Within DD-r²SCAN + one-dimensional multiphonon theory with HSE06 coupling, Al on Si's site next to Ge on Si's site in α-quartz SiO2 (P3221) (net spin 1 μB at charge 0 and 0 μB at charge -1) (remark: from an extrapolated curve; depends on where the coupling is taken; such values missed their lab check badly, and real capture can be far faster) is found to have a hole trapping cross-section at 300 K, direct multiphonon mechanism, trap charge -1 before capture of 1.3e-16 cm².
An As atom occupying an In lattice site in zincblende InP (F-43m) (net spin 0 μB at charge +2 and 1 μB at charge +1) was studied in HSE06 + one-dimensional multiphonon theory (remark: from an extrapolated curve; other routes probably dominate; such values missed their lab check badly, and real capture can be far faster), where its direct multiphonon electron capture cross-section at 300 K, charge state +2 equals 2.3e-15 cm², its direct multiphonon electron capture cross-section at 150 K, charge state +2 equals 4.8e-16 cm², its direct multiphonon electron capture cross-section at 450 K, charge state +2 equals 6.6e-15 cm², its nonradiative electron capture coefficient at 300 K, direct multiphonon emission, for a center initially in charge state +2 equals 9.5e-08 cm³/s and its activation energy of the electron capture cross-section near 300 K, charge state +2 equals 0.07 eV.
Within r²SCAN + one-dimensional multiphonon theory with HSE06 coupling, antisite Zn on the Ga sublattice paired with a N atom occupying an O lattice site in InGaZnO4 (P2/m) (with its cations ordered, on the O site with 2 Ga + 2 Zn neighbours at a mean 1.99 Å, net spin 2 μB at charge +2 and 1 μB at charge +1, in a metastable form at charge +2) (remark: one charge is never the lowest (negative U); from an extrapolated curve; other routes probably dominate; such values missed their lab check badly, and real capture can be far faster) is found to have a direct multiphonon electron capture cross-section at 300 K, charge state +2 of 4e-15 cm².
Within HISS + one-dimensional multiphonon theory with HSE06 coupling, Ta on Hf's site next to interstitial H in HfZrO4 (Pc) (net spin 0 μB at charge 0 and 1 μB at charge -1, in a metastable form at charge -1) (remark: from an extrapolated curve; such values missed their lab check badly, and real capture can be far faster) is found to have a direct multiphonon electron capture cross-section at 300 K, charge state 0 of 3.1e-15 cm².
An Os atom occupying a Ti lattice site in tetragonal SrTiO3 (I4/mcm) (net spin 1 μB at charge +3 and 2 μB at charge +2) was studied in r²SCAN + one-dimensional multiphonon theory with HSE06 coupling (remark: the carrier changes its orbital on the way; depends on the cell's size; may include a distortion of the host itself; from an extrapolated curve; other routes probably dominate; such values missed their lab check badly, and real capture can be far faster), where its direct multiphonon electron capture cross-section at 300 K, charge state +3 equals 7.5e-18 cm².
The Zn vacancy paired with an Ag atom occupying a Zn lattice site in zincite (ZnO) (net spin 0 μB at charge -1 and 1 μB at charge -2) was studied in DD-r²SCAN + one-dimensional multiphonon theory with HSE06 coupling (remark: a lower electronic state was found; from an extrapolated curve; other routes probably dominate; depends on where the coupling is taken; such values missed their lab check badly, and real capture can be far faster), where its hole trapping cross-section at 300 K, direct multiphonon mechanism, trap charge -2 before capture equals 6.9e-17 cm².
Ga on Al's site next to a vacancy of O in α-Al2O3 (R-3c) (net spin 0 μB at charge +2 and 1 μB at charge +1, in a metastable form at charge +1) was studied in HSE06 + one-dimensional multiphonon theory (remark: one charge is never the lowest (negative U); other routes probably dominate; such values missed their lab check badly, and real capture can be far faster), where its direct multiphonon electron capture cross-section at 300 K, charge state +2 equals 1.3e-24 cm², its direct multiphonon electron capture cross-section at 450 K, charge state +2 equals 1.6e-23 cm² and its nonradiative electron capture coefficient at 300 K, direct multiphonon emission, for a center initially in charge state +2 equals 2.5e-17 cm³/s.
Within r²SCAN + one-dimensional multiphonon theory with HSE06 coupling, the Ga vacancy paired with a Ca atom occupying a Ga lattice site in wurtzite GaN (net spin 0 μB at charge 0 and 1 μB at charge -1) (remark: a lower electronic state was found; such values missed their lab check badly, and real capture can be far faster) is found to have a direct multiphonon electron capture cross-section at 300 K, charge state 0 of 4.2e-15 cm².
Within HISS + one-dimensional multiphonon theory with HSE06 coupling, an interstitial H atom paired with an interstitial F atom in bixbyite In2O3 (Ia-3) (net spin 1 μB at charge +1 and 0 μB at charge 0) (remark: the host also self-traps holes; from an extrapolated curve; such values missed their lab check badly, and real capture can be far faster) is found to have a hole trapping cross-section at 300 K, direct multiphonon mechanism, trap charge 0 before capture of 2.4e-15 cm².
An interstitial Ni atom paired with substitutional N in diamond cubic Si (Fd-3m) (net spin 1 μB at charge 0 and 0 μB at charge -1) was studied in HISS + one-dimensional multiphonon theory with HSE06 coupling (remark: from an extrapolated curve; other routes probably dominate; such values missed their lab check badly, and real capture can be far faster), where its hole trapping cross-section at 300 K, direct multiphonon mechanism, trap charge -1 before capture equals 2.5e-20 cm².
Within HSE06 + one-dimensional multiphonon theory, an interstitial H atom in 3C-GaP (net spin 1 μB at charge 0 and 0 μB at charge -1, in a metastable form at charge -1) (remark: one charge is never the lowest (negative U); from an extrapolated curve; such values missed their lab check badly, and real capture can be far faster) is found to have a direct multiphonon electron capture cross-section at 300 K, charge state 0 of 1.1e-16 cm², a direct multiphonon electron capture cross-section at 150 K, charge state 0 of 1.4e-17 cm², a direct multiphonon electron capture cross-section at 450 K, charge state 0 of 3.5e-16 cm², a nonradiative electron capture coefficient at 300 K, direct multiphonon emission, for a center initially in charge state 0 of 2.1e-09 cm³/s and an activation energy of the electron capture cross-section near 300 K, charge state 0 of 0.08 eV.
Within DD-r²SCAN + one-dimensional multiphonon theory with HSE06 coupling, a Pd atom occupying a Ga lattice site in CuAu-type InGaAs2 (net spin 1 μB at charge 0 and 0 μB at charge -1) (remark: from an extrapolated curve; such values missed their lab check badly, and real capture can be far faster) is found to have a hole trapping cross-section at 300 K, direct multiphonon mechanism, trap charge -1 before capture of 7.9e-16 cm².
Within DD-r²SCAN + one-dimensional multiphonon theory with HSE06 coupling, the C vacancy paired with antisite Si on the C sublattice in 4H-SiC (on the quasi-cubic site of C and the quasi-cubic site of C, net spin 1 μB at charge -1 and 0 μB at charge -2) (remark: the same atoms are lower as another defect; it has rearranged away from the named sites; the carrier changes its orbital on the way; one vibration describes it poorly; such values missed their lab check badly, and real capture can be far faster) is found to have a direct multiphonon electron capture cross-section at 300 K, charge state -1 of 1.1e-18 cm².
An interstitial H atom paired with a Ta atom occupying a Hf lattice site in baddeleyite-type HfO2 (net spin 1 μB at charge +1 and 0 μB at charge 0, in a metastable form at charge +1) was studied in DD-r²SCAN + one-dimensional multiphonon theory with HSE06 coupling (remark: one charge is never the lowest (negative U); a lower electronic state was found; the carrier changes its orbital on the way; one vibration describes it poorly; the host also self-traps holes; such values missed their lab check badly, and real capture can be far faster), where its hole trapping cross-section at 300 K, direct multiphonon mechanism, trap charge 0 before capture equals 2.4e-19 cm².
Within HISS + one-dimensional multiphonon theory with HSE06 coupling, Ir on Sn's site in rutile SnO2 (P42/mnm) (net spin 2 μB at charge +1 and 1 μB at charge 0) (remark: other routes probably dominate; depends on where the coupling is taken; such values missed their lab check badly, and real capture can be far faster) is found to have a hole trapping cross-section at 300 K, direct multiphonon mechanism, trap charge 0 before capture of 1.6e-23 cm².
Within HISS + one-dimensional multiphonon theory with HSE06 coupling, a Ge atom occupying a Ti lattice site in anatase (TiO2) (net spin 1 μB at charge +1 and 0 μB at charge 0) (remark: the host also self-traps holes; from an extrapolated curve; such values missed their lab check badly, and real capture can be far faster) is found to have a hole trapping cross-section at 300 K, direct multiphonon mechanism, trap charge 0 before capture of 1e-14 cm².
An interstitial H atom in sphalerite ZnTe (net spin 0 μB at charge +1 and 1 μB at charge 0) was studied in r²SCAN + one-dimensional multiphonon theory with HSE06 coupling (remark: one charge is never the lowest (negative U); such values missed their lab check badly, and real capture can be far faster), where its direct multiphonon electron capture cross-section at 300 K, charge state +1 equals 9.8e-14 cm².
A Ti atom occupying an Al lattice site in B3 AlAs (net spin 0 μB at charge +1 and 1 μB at charge 0) was studied in HSE06 + one-dimensional multiphonon theory (remark: other routes probably dominate; such values missed their lab check badly, and real capture can be far faster), where its hole trapping cross-section at 300 K, direct multiphonon mechanism, trap charge 0 before capture equals 2.2e-21 cm², its hole trapping cross-section at 150 K, direct multiphonon mechanism, trap charge 0 before capture equals 2.5e-22 cm², its hole trapping cross-section at 450 K, direct multiphonon mechanism, trap charge 0 before capture equals 1.2e-20 cm², its Cp (300 K, direct multiphonon capture, defect charge q = 0 before capture) equals 2.7e-14 cm³/s and its activation energy of the hole capture cross section near 300 K for charge state 0 equals 0.10 eV.
Within r²SCAN + one-dimensional multiphonon theory with HSE06 coupling, Hf on Si's site next to a vacancy of N in beta-Si3N4 (P63/m) (on the N site with 3 Si neighbours at a mean 1.73 Å, net spin 0 μB at charge -1 and 1 μB at charge -2, in a metastable form at charge -2) (remark: other routes probably dominate; such values missed their lab check badly, and real capture can be far faster) is found to have a direct multiphonon electron capture cross-section at 300 K, charge state -1 of 2.4e-21 cm².
Within HISS + one-dimensional multiphonon theory with HSE06 coupling, a Mn atom occupying a Hf lattice site in HfSiO4 (I41/amd) (net spin 5 μB at charge +2 and 4 μB at charge +1) (remark: the spin is unsure; one vibration describes it poorly; the carrier changes its orbital on the way; from an extrapolated curve; such values missed their lab check badly, and real capture can be far faster) is found to have a hole trapping cross-section at 300 K, direct multiphonon mechanism, trap charge +1 before capture of 7.6e-22 cm².
Si on Al's site next to a vacancy of Al in wurtzite AlN (P63mc) (net spin 3 μB at charge +1 and 2 μB at charge 0) was studied in HSE06 + one-dimensional multiphonon theory (remark: the spin is unsure; such values missed their lab check badly, and real capture can be far faster), where its hole trapping cross-section at 300 K, direct multiphonon mechanism, trap charge 0 before capture equals 4e-17 cm², its hole trapping cross-section at 150 K, direct multiphonon mechanism, trap charge 0 before capture equals 4.4e-17 cm², its hole trapping cross-section at 450 K, direct multiphonon mechanism, trap charge 0 before capture equals 4.8e-17 cm², its Cp (300 K, direct multiphonon capture, defect charge q = 0 before capture) equals 3.7e-10 cm³/s and its activation energy of the hole capture cross section near 300 K for charge state 0 equals 0.01 eV.
Within DD-r²SCAN + one-dimensional multiphonon theory with HSE06 coupling, the La vacancy in rhombohedral LaAlO3 (net spin 1 μB at charge -2 and 0 μB at charge -3) (remark: from an extrapolated curve; near or past the s-wave limit, so it only shows fast capture; such values missed their lab check badly, and real capture can be far faster) is found to have a hole trapping cross-section at 300 K, direct multiphonon mechanism, trap charge -3 before capture of 7.7e-13 cm².